r2SCAN+rVV10 predicts that polar orthorhombic (space group No. 29) HfO2 with La on 6.25% of cation sites, compensating V_O on 1.56% and uncompensated V_O on 1.56% of O sites (zero external stress, one Hf30La2O62 SQS supercell, one domain, index 1 for the long axis and 3 for the polar axis, pointing along P relative to fluorite) (remark: not checked against measurements) has an elastic constant C11 of 369 GPa, an elastic constant C22 of 373 GPa, an elastic constant C33 of 370 GPa, an elastic constant C23 of 124 GPa, an elastic constant C13 of 111 GPa and an elastic constant C12 of 143 GPa. DFT-LDA gives polar orthorhombic (Pca21) ZrO2 with Sr on 3.12% of the cation sites and compensating vacancies on 1.56% of the O sites ((111) film at +1% biaxial strain, one quasi-random Zr31SrO63 cell, single domain, axis 1 the long one and 3 along the polarization as counted from fluorite) (remark: not checked against measurements) an elastic constant C11 of 358 GPa, an elastic constant C22 of 366 GPa, an elastic constant C33 of 360 GPa, an elastic constant C23 of 123 GPa, an elastic constant C13 of 117 GPa and an elastic constant C12 of 146 GPa. DFT-LDA predicts that wurtzite-structure Al0.67Sc0.33N with 16.7% of its cation sites occupied by Ga (unstressed single-domain crystal, disorder represented by a single Al24Sc16Ga8N48 quasirandom cell) (remark: not checked against measurements) has an elastic constant C11 of 305 GPa, an elastic constant C12 of 157 GPa, an elastic constant C13 of 138 GPa, an elastic constant C33 of 200 GPa and an elastic constant C44 of 94 GPa. DFT (PBEsol) gives the polar Pca2₁ phase of Hf0.5Zr0.5O2 with 6.25 cat.% Mg and compensating vacancies on 3.12% of O sites (biaxially strained (+2%) (001) film, one Hf15Zr15Mg2O62 special quasi-random supercell, monodomain state, direction 1 the long axis and direction 3 the polar axis, with P measured from fluorite) (remark: not checked against measurements) an elastic constant C11 of 259 GPa, an elastic constant C22 of 337 GPa, an elastic constant C33 of 344 GPa, an elastic constant C23 of 109 GPa, an elastic constant C13 of 81 GPa and an elastic constant C12 of 82 GPa. DFT-LDA predicts that the polar Pca2₁ phase of HfO2 with 6.25 cat.% Er and compensating vacancies on 1.56% of O sites (biaxially strained (+2%) (001) film, one Hf30Er2O63 special quasi-random supercell, monodomain state, direction 1 the long axis and direction 3 the polar axis, with P measured from fluorite) (remark: not checked against measurements) has an elastic constant C11 of 319 GPa, an elastic constant C22 of 377 GPa, an elastic constant C33 of 355 GPa, an elastic constant C23 of 118 GPa, an elastic constant C13 of 101 GPa and an elastic constant C12 of 110 GPa. r2SCAN+rVV10 predicts that magnesium- and tantalum-codoped wurtzite AlN, with 16.7% and 8.33% of cation sites occupied, respectively ((0001) growth plane, -2% biaxial strain, one quasi-random Al36Mg8Ta4N48 simulation cell, free of domain walls) (remark: not checked against measurements) has an elastic constant C11 of 369 GPa, an elastic constant C12 of 158 GPa, an elastic constant C13 of 116 GPa, an elastic constant C33 of 341 GPa and an elastic constant C44 of 94 GPa. r2SCAN+rVV10 predicts that lithium- and hafnium-codoped wurtzite GaN, with 2.08% and 4.17% of cation sites occupied, respectively (unstressed single-domain crystal, disorder represented by a single Ga45Hf2LiN48 quasirandom cell) (remark: not checked against measurements) has an elastic constant C11 of 342 GPa, an elastic constant C12 of 134 GPa, an elastic constant C13 of 103 GPa, an elastic constant C33 of 365 GPa and an elastic constant C44 of 91 GPa. HSE06 hybrid DFT gives silicon-doped HfO2 in the polar Pca2_1 phase, Si on 6.25% of cation sites (zero external stress, one Hf30Si2O64 SQS supercell, one domain, index 1 for the long axis and 3 for the polar axis, pointing along P relative to fluorite) (remark: not checked against measurements) an elastic constant C11 of 214 GPa, an elastic constant C22 of 389 GPa, an elastic constant C33 of 362 GPa, an elastic constant C23 of 127 GPa, an elastic constant C13 of 32 GPa and an elastic constant C12 of 99 GPa. DFT (PBEsol) predicts that aluminum- and cerium-doped Pca2_1 Hf0.5Zr0.5O2 with the two dopants on 12.5% and 6.25% of the cation sites respectively and 3.12% of the O sites vacant for charge compensation (zero external stress, one Hf13Zr13Al4Ce2O62 SQS supercell, one domain, index 1 for the long axis and 3 for the polar axis, pointing along P relative to fluorite) (remark: not checked against measurements) has an elastic constant C11 of 302 GPa, an elastic constant C22 of 330 GPa, an elastic constant C33 of 338 GPa, an elastic constant C23 of 108 GPa, an elastic constant C13 of 95 GPa and an elastic constant C12 of 120 GPa. HSE06 hybrid DFT predicts that the polar o-phase of ZrO2 (Pca2_1) with Sn substituting 3.12% of the cations and 3.12% of the O sites left vacant without charge compensation (zero external stress, one Zr31SnO62 SQS supercell, one domain, index 1 for the long axis and 3 for the polar axis, pointing along P relative to fluorite) (remark: not checked against measurements) has an elastic constant C11 of 320 GPa, an elastic constant C22 of 368 GPa, an elastic constant C33 of 360 GPa, an elastic constant C23 of 118 GPa, an elastic constant C13 of 90 GPa and an elastic constant C12 of 120 GPa. r2SCAN meta-GGA gives zinc- and titanium-codoped wurtzite AlN, with 8.33% and 8.33% of cation sites occupied, respectively ((0001) growth plane, -3% biaxial strain, one quasi-random Al40Zn4Ti4N48 simulation cell, free of domain walls) (remark: not checked against measurements) an elastic constant C11 of 421 GPa, an elastic constant C12 of 182 GPa, an elastic constant C13 of 121 GPa, an elastic constant C33 of 415 GPa and an elastic constant C44 of 96 GPa. DFT (PBEsol) predicts that polar orthorhombic (Pca21) HfO2 with W on 12.5% of the cation sites and compensating vacancies on 6.25% of the cation sites (stress-free, one quasi-random Hf26W4O64 cell, single domain, axis 1 the long one and 3 along the polarization as counted from fluorite) (remark: not checked against measurements) has an elastic constant C11 of 230 GPa, an elastic constant C22 of 310 GPa, an elastic constant C33 of 317 GPa, an elastic constant C23 of 100 GPa, an elastic constant C13 of 63 GPa and an elastic constant C12 of 96 GPa. DFT (PBEsol) predicts that the polar Pca2₁ phase of ZrO2 with 3.12 cat.% Mg and compensating vacancies on 1.56% of O sites (biaxially strained (-2%) (111) film, one Zr31MgO63 special quasi-random supercell, monodomain state, direction 1 the long axis and direction 3 the polar axis, with P measured from fluorite) (remark: not checked against measurements) has an elastic constant C11 of 390 GPa, an elastic constant C22 of 377 GPa, an elastic constant C33 of 362 GPa, an elastic constant C23 of 131 GPa, an elastic constant C13 of 130 GPa and an elastic constant C12 of 165 GPa. r2SCAN meta-GGA predicts that polar orthorhombic (Pca21) ZrO2 with uncompensated vacancies on 3.12% of the O sites ((111) film at -2% biaxial strain, Zr32O62 cell, single domain, axis 1 the long one and 3 along the polarization as counted from fluorite) (remark: not checked against measurements) has an elastic constant C11 of 402 GPa, an elastic constant C22 of 383 GPa, an elastic constant C33 of 336 GPa, an elastic constant C23 of 123 GPa, an elastic constant C13 of 124 GPa and an elastic constant C12 of 171 GPa. DFT (PBEsol) predicts that wurtzite-structure AlN with 8.33% of its cation sites occupied by Y ((0001) growth plane, 0% biaxial strain, one quasi-random Al44Y4N48 simulation cell, free of domain walls) (remark: not checked against measurements) has an elastic constant C11 of 334 GPa, an elastic constant C12 of 138 GPa, an elastic constant C13 of 115 GPa, an elastic constant C33 of 301 GPa and an elastic constant C44 of 100 GPa. r2SCAN meta-GGA predicts that wurtzite ZnO with 2.08% of the anions replaced by S (Zn48O47S periodic cell, no epitaxial constraint, relaxed lattice, free of domain walls) (remark: not checked against measurements) has an elastic constant C11 of 207 GPa, an elastic constant C12 of 126 GPa, an elastic constant C13 of 111 GPa, an elastic constant C33 of 219 GPa and an elastic constant C44 of 38 GPa.